Computed values

Compound; Symmetry; Theory; Electron-phonon coupling λ, with spin-orbit coupling
Li3MgPb4; Im-3m; linear response in PBEsol, with spin-orbit coupling; 1.07